First-principles data

With r²SCAN, we obtain for MgGeN2 (P3m1) (+1.5% uniaxial strain along [0001]) a lowest zone-center optical phonon frequency (negative if imaginary) of 164.3 cm^-1. Calculations on tetragonal LaC2 (I4/mmm) with WC yield a lowest zone-center optical phonon frequency (negative if imaginary) of 296.8 cm^-1. With GGA-PBEsol, we obtain for α-sodium aluminate a lowest zone-center optical phonon frequency (negative if imaginary) of 197.7 cm^-1. With PET-OMat-S (machine-learned potential), we obtain for hcp cadmium (at 2 GPa) a lowest zone-center optical phonon frequency (negative if imaginary) of 50.15 cm^-1. With EAM (force field), we obtain for CoNiAl2 (R3m) (remark: doubtful: it relaxed to a cell whose proportions differ from the given one's by over 8%) a lowest zone-center optical phonon frequency (negative if imaginary) of 92.56 cm^-1. With DFT-LDA, we obtain for a sheet of SnSe a lowest zone-center optical phonon frequency (negative if imaginary) of 46.72 cm^-1. With MACE-MPA-0+D3(BJ) (machine-learned potential), we obtain for Mg4GeSiO8 (F-43m) a lowest zone-center optical phonon frequency (negative if imaginary) of 197.1 cm^-1. Calculations on Co4Ni3Al7 (P3m1) with SevenNet-l3i5 (machine-learned potential) yield a lowest zone-center optical phonon frequency (negative if imaginary) of 31.09 cm^-1. Calculations on anti-CdI2-type dititanium oxide ((0001) in-plane biaxial strain of -3%) with PET-OMAD-S (machine-learned potential) yield a lowest zone-center optical phonon frequency (negative if imaginary) of 186.9 cm^-1. Calculations on ordered HgS₀.₅Se₀.₅ (P3m1, trigonal) ((0001) in-plane biaxial strain of +2.4%) with Stillinger-Weber (force field) yield a lowest zone-center optical phonon frequency (negative if imaginary) of 49.59 cm^-1. Calculations on MoSTe (R3m, rhombohedral) (at 1 GPa) with DFT-LDA yield a lowest zone-center optical phonon frequency (negative if imaginary) of 165.2 cm^-1. With GGA-PBEsol, we obtain for SiC₃ (P4̄m2, tetragonal) ((001) biaxial strain, ε∥ = +4.5%, ε⊥ = 0) a lowest zone-center optical phonon frequency (negative if imaginary) of 464.0 cm^-1, an average ε∞ of 7.305 and a polarization-averaged long-wavelength refractive index of 2.703. With GGA-PBE, we obtain for Zr2HfO6 (P-3m1) (at 5 GPa) a lowest zone-center optical phonon frequency (negative if imaginary) of 93.74 cm^-1. With PBE+D3(BJ), we obtain for cadmium oxide (P4/nmm, tetragonal) a lowest zone-center optical phonon frequency (negative if imaginary) of -217.1 cm^-1. With PET-OMat-S+D3(BJ) (machine-learned potential), we obtain for ordered Ge₁.₅Si₁.₅N₄ (R3̄m, rhombohedral) a lowest zone-center optical phonon frequency (negative if imaginary) of 222.7 cm^-1. Calculations on AlCuIrCo (I4̄m2, tetragonal) with SevenNet-l3i5 (machine-learned potential) yield a lowest zone-center optical phonon frequency (negative if imaginary) of 121.1 cm^-1. With r²SCAN, we obtain for γ-titanium aluminide (P4/mmm, tetragonal) ((100) in-plane biaxial strain of +2.4%) a lowest zone-center optical phonon frequency (negative if imaginary) of 259.9 cm^-1. Calculations on TaNbAs2 (Imm2) (+0.5% biaxial strain in the (001) plane) with PET-OMat-S (machine-learned potential) yield a lowest zone-center optical phonon frequency (negative if imaginary) of 130.4 cm^-1. With PET-OMat-S (machine-learned potential), we obtain for B1 scandium nitride ((001) biaxial strain, ε∥ = -3%, ε⊥ = 0) a lowest zone-center optical phonon frequency (negative if imaginary) of 250.8 cm^-1. Calculations on Nb₂Ta₂HfC₅ (R3m, rhombohedral) with SevenNet-0 (machine-learned potential) yield a lowest zone-center optical phonon frequency (negative if imaginary) of 73.46 cm^-1. With GGA-PBEsol, we obtain for HfSiC2 (P63mc) a lowest zone-center optical phonon frequency (negative if imaginary) of 45.50 cm^-1. With PET-MAD-S 1.6 (machine-learned potential), we obtain for Pb₃Si (R3m, rhombohedral) a lowest zone-center optical phonon frequency (negative if imaginary) of 24.31 cm^-1. Calculations on Ta2Nb3P5 (P-6m2) with PET-OMat-S (machine-learned potential) yield a lowest zone-center optical phonon frequency (negative if imaginary) of 82.81 cm^-1. With PET-MAD-S 1.6+D3(BJ) (machine-learned potential), we obtain for a nanosheet of InSbSeTe₂ a lowest zone-center optical phonon frequency (negative if imaginary) of 12.75 cm^-1. Calculations on ordered W₀.₂₅Mo₀.₇₅S₂ (P6̄m2, hexagonal) with rev-vdW-DF2 yield a lowest zone-center optical phonon frequency (negative if imaginary) of 21.08 cm^-1. Calculations on ordered TiPtSi₀.₅Ge₀.₅ (P4̄m2, tetragonal) (under uniaxial strain of -1.2% in the [100] direction) with PET-OMAD-S (machine-learned potential) yield a lowest zone-center optical phonon frequency (negative if imaginary) of 104.6 cm^-1. Calculations on boron nitride (P6₃/mmc, hexagonal) with GFN1-xTB (tight binding) yield a lowest zone-center optical phonon frequency (negative if imaginary) of 18.27 cm^-1. With MACE-MPA-0+D3(BJ) (machine-learned potential), we obtain for Lu2InGaSe6 (P-6m2) a lowest zone-center optical phonon frequency (negative if imaginary) of -91.84 cm^-1. With rigid-ion Morse (force field), we obtain for GeTi2O6 (C222) a lowest zone-center optical phonon frequency (negative if imaginary) of 13.30 cm^-1. Calculations on a nanosheet of ordered Hf₀.₇₅Ti₀.₂₅S₂ (-2% in-plane biaxial strain) with GGA-PBEsol yield a lowest zone-center optical phonon frequency (negative if imaginary) of -81.50 cm^-1. With PET-MAD-S 1.6 (machine-learned potential), we obtain for InAl2AsP2 (Cm) a lowest zone-center optical phonon frequency (negative if imaginary) of 81.85 cm^-1. With GGA-PBEsol, we obtain for ordered Sc₀.₅In₀.₅N (R3̄m, rhombohedral) ((0001) biaxial strain, ε∥ = +2.4%, ε⊥ = 0) a lowest zone-center optical phonon frequency (negative if imaginary) of 116.0 cm^-1.